DFT results

RPBE//r²SCAN+rVV10 gives an inhibitor layer of tris(dimethylamino)(methyl)silane (bound by SiMe(NMe2)3 → SiC5H15N2* + C2H6N*) on bare tungsten(110) (1.48 nm² periodic slab model) (remark: r2SCAN+rVV10 missed its lab check on layers' densities and losses) a reaction energy per molecule for raising the grafting density from 0 to 0.7 nm⁻² of -0.94 eV, a reaction energy per molecule for raising the grafting density from 0.7 to 1.3 nm⁻² of 1.16 eV and a reaction energy per molecule for raising the grafting density from 1.3 to 2 nm⁻² of 8.07 eV. optB88-vdW on rev-vdW-DF2 geometries gives an ordered monolayer of the thiol C12H10S (R-SH → RS* + H*, R = biphenyl-4-yl, H* on a surface anion) on (-111) face of bare monoclinic HfO2 (remark: not checked against measurements; a small difference, which magnifies errors; at one density or more, protons moved, so the layer isn't quite the equation's product) an energy change per molecule added on taking the packing density from 2.29 to 4.58 per nm² (negative if energy is released) of -1.2 eV. optB88-vdW on rev-vdW-DF2 geometries predicts that an ordered monolayer of the phosphonic acid C18H39O3P (R-PO(OH)2 → RPO3H* + ½ H2, R = octadecyl) on (100) face of bare copper (remark: not checked against measurements; a small difference, which magnifies errors) has an energy change per molecule added on taking the packing density from 3.94 to 4.51 per nm² (negative if energy is released) of -5.1 eV. rev-vdW-DF2//r²SCAN+rVV10 gives an inhibitor layer of (dimethylamino)trimethylsilane (bound by SiMe3(NMe2) → SiC3H9* + C2H6N*, opening a bond of the surface) on dried non-crystalline SiO2 featuring exposed, strained Si sites and free OH groups at an areal density of 1.4 nm⁻² (1.45 nm² periodic slab model) (remark: r2SCAN+rVV10 missed its lab check on layers' densities and losses; one more molecule would fit; one patch of a glass that a learned potential made; the slab has a lower form) a reaction energy per molecule for raising the grafting density from 0 to 0.7 nm⁻² of -3.23 eV and a reaction energy per molecule for raising the grafting density from 0.7 to 1.4 nm⁻² of -1.40 eV. optB88-vdW//r²SCAN+rVV10 gives an inhibitor layer of butyltrihydroxysilane (bound by Si(nBu)(OH)3 + OH* → SiC4H11O3* + H2O) on amorphous Al2O3 with 7.2 OH per nm² (1.11 nm² cell) (remark: r2SCAN+rVV10 missed its lab check on layers' densities and losses; one patch of a glass that a learned potential made; sensitive to the site; the slab has a lower form) a reaction energy per molecule for raising the grafting density from 0 to 0.9 nm⁻² of -1.53 eV, a reaction energy per molecule for raising the grafting density from 0.9 to 1.8 nm⁻² of -1.12 eV, a reaction energy per molecule for raising the grafting density from 1.8 to 2.7 nm⁻² of -1.20 eV, a reaction energy per molecule for raising the grafting density from 2.7 to 3.6 nm⁻² of -1.15 eV and a reaction energy per molecule for raising the grafting density from 3.6 to 4.5 nm⁻² of -0.10 eV.